According to rev-vdW-DF2 on r2SCAN+rVV10 geometries, one Cs atom on free-standing monolayer 1H-MoS2 with one S vacancy in the upper face (remark: not checked against measurements) has a barrier to pass through the sheet from where it lands (from above) of 11.53 eV and a barrier to pass through the sheet from where it lands (from below) of 11.17 eV. According to harmonic transition-state theory on r2SCAN+rVV10//rev-vdW-DF2, the reaction Mo(CH2CHCH2)Cp(CO)2* → Mo(CH2CHCH)Cp(CO)2* + H* on Mo(110) precovered with 1.7 CH2CHCH2 per nm² (1.75 nm² cell) (remark: the same calculation in rev-vdW-DF2 missed its lab check on clean surfaces' barriers; an adsorbed state may be short-lived; may be too fast, as any rise to the separated fragments isn't counted) has a log10 of the forward rate constant in s⁻¹ (200 °C) of 9.4, a log10 of the forward rate constant in s⁻¹ (300 °C) of 10.1 and a log10 of the forward rate constant in s⁻¹ (400 °C) of 10.7. At the rev-vdW-DF2 level, CoCl<sub>2</sub>* + Al* → AlCl* + CoCl* on the Al/Co-terminated CoAl(110) surface (remark: the saddle is only one stage's, and another may be higher; DFT didn't follow the whole path) shows a Co-Cl distance in the transition state (breaking bond) of 2.16 Å, a Cl-Al distance in the transition state (forming bond) of 3.11 Å, a magnitude of the transition state's imaginary frequency (rigid slab) of 77 cm-1, a net Bader charge on the adsorbate in the transition state of -0.45 e and a zero-point correction to the forward barrier of -0.01 eV. At the a mean-field microkinetic model on rev-vdW-DF2 (worse than guessing on published processes) level, ruthenium thermal ALD on a Ru(0001) substrate with [Ru(C<sub>6</sub>H<sub>6</sub>)(chd)] as precursor and O<sub>2</sub> and H<sub>2</sub> as first and second co-reactants (doses: 10 Pa for 2 s then 100 Pa for 10 s then 100 Pa for 10 s, with 5 s purges, chd: 1,3-cyclohexadiene) (remark: this model missed its lab check; depends on steps whose barriers are unknown; the model has no sink for the precursor's carbon, so any that stays limits growth; rests on which adsorbates are assumed to crowd each other; the precursor may go on decomposing, so the real window may end far lower; the film may be impure) shows a lowest temperature of the ALD window (scanned from 50 to 400 °C) of 175 °C. At the rev-vdW-DF2 level, an individual Nb atom on an uncovered TiN(100) substrate (remark: the same calculation in r2SCAN+rVV10 missed its lab check on barriers; the program warned about an electronic state) shows a hopping diffusion barrier in the easiest direction of 0.279 eV. According to r2SCAN+rVV10, a free-standing (100) film of 8 cation layers cut from tetragonal (P42/nmc) HfO2 (indexed on a 3.6 × 3.6 × 5.2 Å cell, with 3 × (O added as a peroxide) on each face per 37 Å² cell) (remark: not checked against measurements; it may have no barrier to the lower form; only metastable) has a mean bond length of peroxide O bound to 3 cations (at the face with the lower vacuum level) of 2.15 Å and a mean Bader charge of peroxide O bound to 3 cations (at the face with the lower vacuum level) of -0.79 e. At the HSE06 level, Zn on Ga's site next to Zn on Ga's site in InGaZnO4 (P2/m) (Ga and Zn ordered in rows, charge -1, spin 1/2, about Cs symmetry, nucleus: O with 1 Zn at 1.98 Å and 3 In at 2.17 Å, 2.87 Å from the atom with the most spin) shows an isotropic ¹⁷O hyperfine coupling a of -5.40 MHz, an axial ¹⁷O hyperfine coupling b (A∥ = a + 2b) of -5.91 MHz, a quadrupole coupling eQVzz/h of ¹⁷O of -0.26 MHz, a field-gradient asymmetry η of 0.17, a net spin on the atom (in its Voronoi cell) of 0.031 electrons and a net s spin on the atom (in its PAW sphere) of 0.001 electrons. At the scalar-relativistic r2SCAN level, an isolated pair of neutral Cr and Ta atoms (lowest electronic state found, spin-unrestricted) shows an expectation value of S² (1.3 Å apart) of 0.75, an expectation value of S² (1.4 Å apart) of 0.75, an expectation value of S² (1.5 Å apart) of 0.76, an expectation value of S² (1.6 Å apart) of 0.96, an expectation value of S² (1.8 Å apart) of 1.62 and an expectation value of S² (2 Å apart) of 2.47. At the B3LYP-D4/C-PCM level, the sixth transition state in the aqueous cleavage of the Si-N bond of Si(NH2)3-NHSiH3 (a cluster model of silicon nitride) by acid hydrolysis with H3O⁺ (3 further explicit waters, etchant at 1 mol/L, associative path; at this point: H transfer) shows a Si-N distance (bond to the leaving group) of 2.014 Å and a magnitude of the imaginary frequency of 962 cm-1. At the CCSD(T)//ωB97X-D3(BJ) level, the gas-phase dissociation Sc(SH)3 → Sc(SH)2 + SH (remark: not checked against measurements) shows a bond dissociation energy at 0 K of 4.06 eV. At the ωB97M-V//ωB97X-D3(BJ) level, gaseous CCl2Br (name: bromodichloromethyl radical) shows a C 2p share of the orbital emptied by vertical ionization of 46 %, a Cl 3p share of the orbital emptied by vertical ionization of 29 %, a Br 4p share of the orbital emptied by vertical ionization of 16 %, a share of the orbital emptied by vertical ionization that lies outside the free atoms' occupied shells of 5 % and a root-mean-square radius of the orbital emptied by vertical ionization of 1.7 Å. At the LDA on r2SCAN+rVV10 geometries level, a free-standing (0001) film of 3 cation layers cut from wurtzite (P63mc) ZnO (2×2 cell, with 2 × (F⁻ added on the positive face and H⁺ added on the negative face) per 36 Å² cell) (remark: not checked against measurements) shows a surface energy (mean of both faces, relative to the crystal and free HF at 0 K) of 0.36 J/m2 and an energy relative to the bulk wurtzite (P63mc) phase and free HF at 0 K of 136.2 meV per cation. At the HSE06 + Boltzmann transport with a constant mean free path level, Rh6Sn4B (P63/mmc) (r2SCAN structure) (remark: the same calculation in r2SCAN missed its lab check; so anisotropic that a polycrystal's value can lie far from the mean) shows an apparent carrier density from the size of the mean Hall coefficient at 295 K of 1.05 ×10²² cm⁻³ and a Hall mobility at 295 K per nm of mean free path of 1.70 cm²/(V s). According to PBEsol, Mn interstitial migration in ordered Hf<sub>0.5</sub>Zr<sub>0.5</sub>O<sub>2</sub> (Pc, #7) (an ordered alloy, path: the lowest for long-range travel along one line, charge +3) (remark: a rival form or path lies close; not checked against measurements) has a migration volume (positive if pressure raises the barrier) of 6.1 Å³. According to r2SCAN, chlorine incorporated in place of oxygen in an amorphous oxide of In, Ga and Zn in the atomic ratio 5:1:6 (charge +1, as a chloride ion, with Cl bonded to Zn at 2.25 Å, Zn at 2.33 Å, Zn at 2.43 Å, Zn at 2.74 Å) (remark: a learned potential made the glass) has a highest harmonic wavenumber of the defect's atoms, with the host held of 304 cm-1 and a Bader charge of that Cl of -0.64 e. At the transition-state theory on ωB97M-V//r2SCAN+rVV10 level, H2 adsorbed on a full inhibitor layer of HCOOH (bound by HCOOH + OH* → CHO2* + H2O; 1.4 per nm²) on methylated amorphous SiO<sub>2</sub> with 2.8 × 10¹⁴ Si-CH<sub>3</sub>/cm² and 1.4 × 10¹⁴ OH/cm² (SiOCH model) (supercell area 1.45 nm², p<sub>gas</sub> = 10 Pa) (remark: r2SCAN+rVV10 missed its lab check on layers' densities and losses; one patch of a glass that a learned potential made; the slab may have a lower form) shows a log10 of the equilibrium fractional coverage by the intact molecule, ignoring reactions (250 °C) of -6.9. At the PBEsol ΔSCF on r2SCAN geometries level, a Sb<sub>Si</sub> center in sinoite (Si<sub>2</sub>N<sub>2</sub>O) (charge -1, atom: N with 2 Si at 1.68 to 1.70 Å and 1 Sb at 2.07 Å, 2.1 Å from the defect) (remark: such values missed their lab check) shows a core-level N 1s binding-energy shift (relative to the perfect crystal) of -1.37 eV. At the LDA on r2SCAN+rVV10 geometries level, the 180° domain wall on (010) in polar orthorhombic (Pca21) ZrO<sub>2</sub> (with the tetragonal pattern kept and the polar layers in register, under -2% biaxial strain normal to the polar axis) (remark: not checked against measurements) shows a wall energy of 282.2 mJ/m² and a barrier for the whole wall to move one step (with oxygen staying in its cation tetrahedron) of 12.5 mJ/m². At the a collision-limit estimate on ωB97M(2)//PBE0-D3(BJ) level, the gas-phase reaction Co(EtCp)2 → Co(EtCp) + EtCp (remark: not checked against measurements; far from the other functionals; a ground state's spin is unsure) shows a log10 of an upper bound on the high-pressure rate constant in s⁻¹ (200 °C) of -30.2, a log10 of an upper bound on the high-pressure rate constant in s⁻¹ (300 °C) of -21.2 and a log10 of an upper bound on the high-pressure rate constant in s⁻¹ (400 °C) of -14.9. According to r2SCAN, a Ga atom (bonded to 4 O; 3.83 Å from the defect) at interstitial H (charge -1; as a hydroxyl; nearest metals Ga at 2.4 Å, In at 2.7 Å, In at 2.8 Å, Zn at 3.0 Å and In at 3.0 Å) in amorphous indium gallium zinc oxide with an atomic ratio of In:Ga:Zn = 1:1:2 (remark: such values missed their lab check; a learned potential made the glass; it may ionize in a larger cell; metals trap two of the electrons, and in HSE06 such forms are almost never as stable as charge +1; includes a lasting rearrangement of the glass) has a quadrupole coupling C_Q of ⁷¹Ga of -10.7 MHz and a field-gradient asymmetry η of 0.70. At the r2SCAN ΔSCF level, N on Si's site next to Zn on Si's site in diamond cubic Si (Fd-3m) (charge -1, atom: Si with 3 Si at 2.32 to 2.36 Å and 1 Zn at 2.34 Å, 2.3 Å from the defect) (remark: such values missed their lab check; one k-point can split like atoms by about 0.3 eV; the frozen core may make Si's shifts 10 to 20% too large) shows a core-level Si 2p binding-energy shift (relative to the perfect crystal) of -0.96 eV, an initial-state part of the Si 2p shift (relative to the perfect crystal) of -0.94 eV and a final-state (screening) part of the Si 2p shift (relative to the perfect crystal) of -0.02 eV. According to ωB97M-V//ωB97X-D3(BJ), the gas-phase bond fission of TaFCl<sub>4</sub> yielding TaFCl<sub>3</sub> + Cl (remark: not checked against measurements) has a bond dissociation energy at 0 K of 3.75 eV. According to HSE06, a V<sub>Ga</sub> center in GaP (charge -2, spin 1/2, about C3v symmetry, nucleus: P with 4 Ga at 2.36 to 2.39 Å, 3.83 Å from the atom with the most spin, mean of 3 alike) (remark: the isotropic part lacks core polarization) has a principal ³¹P hyperfine value (smallest in size) of 27.5 MHz, a principal ³¹P hyperfine value (middle in size) of 28.3 MHz and a principal ³¹P hyperfine value (largest in size) of 76.5 MHz. According to r2SCAN, fluorine incorporated in place of oxygen in an amorphous oxide of In, Ga and Zn in the atomic ratio 4:1:1 (charge state +1, fluoride ion, bond lengths F–Ga 1.92 Å, F–In 2.31 and 2.42 Å) (remark: a learned potential made the glass) has a highest harmonic wavenumber of the defect's atoms, with the host held of 428 cm-1 and a Bader charge of that F of -0.80 e. According to LAK on r2SCAN geometries, an O atom (bonded to 2 In and 2 Zn at 1.95 to 2.18 Å) in amorphous In-Ga-Zn oxide (In:Ga:Zn = 4:2:3) (defect-free, quenched sample 3) (remark: such values missed their lab check; a learned potential made the glass; the sign means little, as η is near 1) has a quadrupole coupling C_Q of ¹⁷O of 2.36 MHz. At the transition-state theory on PBE0-D3(BJ) level, the gas-phase reaction La(OMe)3 → LaH(OMe)2 + HCHO (remark: not checked against measurements; the saddle lies below the separated products; a lower saddle may have been missed) shows a log10 of the high-pressure rate constant in s⁻¹ (200 °C) of -12.3, a log10 of the high-pressure rate constant in s⁻¹ (300 °C) of -6.9 and a log10 of the high-pressure rate constant in s⁻¹ (400 °C) of -3.1. According to RPBE-D3(0) on r2SCAN+rVV10 geometries, atomic phosphorus (one atom) on a freestanding monolayer h-BN nanosheet with a single B-site vacancy (remark: r2SCAN+rVV10 missed the one such barrier measured; only between two bound sites, not for getting free; leaving the opening costs more; partly strain, at r2SCAN+rVV10's lattice constant) has a barrier to pass through the sheet from where it lands of 4.38 eV. According to rev-vdW-DF2, the band of the C-H stretch of CH bonded to three C (mixed with the motion of the slab's own bonds; 16 modes per cell) on diamond(111) with each topmost C atom bonded to one H atom (supercell cross-section 0.9 nm²) has a mean length of the stretching bonds of 1.115 Å. At the ωB97M-V/SMD//B3LYP-D4 level, the aqueous cleavage of the Zn-O bond of Zn(OH)(H2O)2-OGa(OH)2(H2O) (a cluster model of an oxide of In, Ga, Zn or Sn, such as IGZO or ITO) by H2O2 (keeping its O-O bond) (3 further explicit waters, etchant at 1 mol/L, a path on which the metal first binds the new group) (remark: this method missed its lab check; the metal has fewer neighbors than in many solids, so may react far more easily than its film; the metal may hold too few waters; ωB97M-V's barriers on metals are below measured ones; forms with a further bridge, which can be much lower, were left out) shows a gas-phase electronic part of the Gibbs energy barrier at 25 °C of 28.0 kJ/mol, a continuum solvation part of the Gibbs energy barrier at 25 °C of -3.1 kJ/mol, a zero-point part of the Gibbs energy barrier at 25 °C of -5.0 kJ/mol, a thermal enthalpy part of the Gibbs energy barrier at 25 °C of -1.5 kJ/mol and an entropic (-TΔS) part of the Gibbs energy barrier at 25 °C of 1.8 kJ/mol. According to r2SCAN, a N<sub>C</sub> center in 3C-SiC (F-43m, #216) (charge-state-specific ground-state geometry) (remark: not checked against measurements) has an isotropic principal value of the elastic dipole (positive if it expands the crystal) (charge +1, Fermi level at the valence band top) of -3.8 eV. At the transition-state theory on r2SCAN+rVV10 level, the reaction MoCl5 → MoCl4* + Cl* at a full inhibitor layer of butanoic acid (bound by nPrCOOH + OH* → C4H7O2* + H2O; 4.5 per nm²) on amorphous Al2O3 with 7.2 OH per nm² (1.11 nm² cell, gas at 10 Pa) (remark: not checked against measurements; from a constrained structure, not a true saddle; one patch of a glass that a learned potential made; the slab has a lower form; with estimated vibrations) shows a log10 of the prefactor of the reaction from the adsorbed state in s⁻¹ (400 °C) of 10.3 and a log10 of the rate constant of the reaction from the adsorbed state in s⁻¹ (400 °C) of -12.5. At the a collision-limit estimate on r2SCAN-D4//PBE0-D3(BJ) level, the gas-phase reaction CI → C + I (remark: not checked against measurements) shows a log10 of an upper bound on the high-pressure rate constant in s⁻¹ (200 °C) of -16.0, a log10 of an upper bound on the high-pressure rate constant in s⁻¹ (300 °C) of -10.5 and a log10 of an upper bound on the high-pressure rate constant in s⁻¹ (400 °C) of -6.7.